First-principles data

N on O's site next to N on O's site in monoclinic ZrO2 in P21/c (charge +1, spin 1/2, on the O site with 3 Zr at a mean 2.09 Å and the O site with 3 Zr at a mean 2.09 Å, about C1 symmetry, nucleus: Zr with 5 O at 2.10 to 2.19 Å and 2 N at 2.11 to 2.21 Å, 2.11 Å from the atom with the most spin) was studied in PBEsol on HSE06 geometries (remark: the isotropic part is numerically unsure by about 3 MHz; the isotropic part lacks core polarization), where its a_iso(⁹¹Zr) equals 4.61 MHz.